formula & symmetry & functional & remark & result \\
\hline
SrMgSn2Se4 & Cmmm & PET-OMAD-S (machine-learned potential) & - & lowest optical phonon at the zone centre (negative if imaginary) 54.27 cm⁻¹ \\
ZnBi$_2$Te & R3m, rhombohedral & PET-OMAD-S+D3(BJ) (machine-learned potential) & - & lowest optical phonon at the zone centre (negative if imaginary) 27.82 cm⁻¹ \\
Ca$_2$Fe$_2$Ge$_2$C & C2/m, monoclinic & PET-OMat-S (machine-learned potential) & - & lowest optical phonon at the zone centre (negative if imaginary) 116.8 cm⁻¹ \\
ordered Mg$_{0.5}$Cd$_{0.25}$Zn$_{0.25}$O & Pm, monoclinic & PBEsol+D3 & - & lowest optical phonon at the zone centre (negative if imaginary) 64.24 cm⁻¹ \\
PtAuPb$_2$ & Pmma, orthorhombic & PET-OMAD-S (machine-learned potential) & - & lowest optical phonon at the zone centre (negative if imaginary) 19.44 cm⁻¹ \\
Rh$_7$In & Fm-3m, cubic & HSE06 hybrid DFT & - & lowest optical phonon at the zone centre (negative if imaginary) 100.8 cm⁻¹ \\
Ni$_2$Ag$_2$Cu$_3$Al$_3$ & Cm, monoclinic & EAM (force field) & - & lowest optical phonon at the zone centre (negative if imaginary) 67.61 cm⁻¹ \\
palladium silicide & Fm-3m, cubic & vdW-DF3-opt1 & - & lowest optical phonon at the zone centre (negative if imaginary) 187.2 cm⁻¹ \\
Pt$_5$ZnSi & P4/mmm, tetragonal & PET-OMat-S (machine-learned potential) & - & lowest optical phonon at the zone centre (negative if imaginary) 56.29 cm⁻¹ \\
Nb$_2$Ni$_5$Al & Pmmm, orthorhombic & PET-OMat-S (machine-learned potential) & doubtful: it relaxed to a cell whose proportions differ from the given one's by over 8% & lowest optical phonon at the zone centre (negative if imaginary) 34.68 cm⁻¹ \\
Cu$_7$Au$_2$ & P-31m, trigonal & EAM (force field) & - & lowest optical phonon at the zone centre (negative if imaginary) 58.44 cm⁻¹ \\
Co$_6$SiSb & P4/mmm, tetragonal & MACE-MPA-0 (machine-learned potential) & - & lowest optical phonon at the zone centre (negative if imaginary) 93.77 cm⁻¹ \\
magnesium acetylide & I4/mmm, tetragonal & PET-OMAD-S (machine-learned potential) & - & lowest optical phonon at the zone centre (negative if imaginary) 142.2 cm⁻¹ \\
InScN2 & Pmc21 & PET-OMAD-S (machine-learned potential) & - & lowest optical phonon at the zone centre (negative if imaginary) 77.02 cm⁻¹ \\
CrFe$_5$Pd$_2$ & I4/mmm, tetragonal & PET-OMat-S (machine-learned potential) & - & lowest optical phonon at the zone centre (negative if imaginary) 107.2 cm⁻¹ \\
Y2Pt3PdSn2 & P3m1 & DFT (PBEsol) & - & lowest optical phonon at the zone centre (negative if imaginary) 58.99 cm⁻¹ \\
ordered TiAuAl$_{0.5}$In$_{0.5}$ & P-4m2, tetragonal & PET-OMat-S (machine-learned potential) & - & lowest optical phonon at the zone centre (negative if imaginary) 84.94 cm⁻¹ \\
FrKLuAgCl$_6$ & F-43m, cubic & DFT (PBEsol) & - & lowest optical phonon at the zone centre (negative if imaginary) -44.93 cm⁻¹; mean electronic relative permittivity 3.302; onset of strong absorption (10 per μm) 4.375 eV; reflectance at 589 nm 10.41 %; refractive index at 589 nm 1.952; extinction coefficient at 589 nm 0.000 \\
Co$_2$NiGe & P4/mmm, tetragonal & HSEsol & doubtful & lowest optical phonon at the zone centre (negative if imaginary) 166.2 cm⁻¹ \\
CaMg5Se6 & C2/m & PET-MAD-S 1.6 (machine-learned potential) & - & lowest optical phonon at the zone centre (negative if imaginary) 96.41 cm⁻¹ \\
MoPt5Cu4 & P4/mmm & EAM (force field) & - & lowest optical phonon at the zone centre (negative if imaginary) 36.20 cm⁻¹ \\
TiFe$_3$Al$_2$ & P4/mmm, tetragonal & EAM (force field) & - & lowest optical phonon at the zone centre (negative if imaginary) 114.8 cm⁻¹ \\
ordered Zr$_{0.75}$Ti$_{0.25}$Sb & P3m1, trigonal & SevenNet-l3i5 (machine-learned potential) & - & lowest optical phonon at the zone centre (negative if imaginary) 75.90 cm⁻¹ \\
Fe3CoPdNi & P4mm & EAM (force field) & doubtful: it relaxed to a cell whose proportions differ from the given one's by over 8% & lowest optical phonon at the zone centre (negative if imaginary) 117.9 cm⁻¹ \\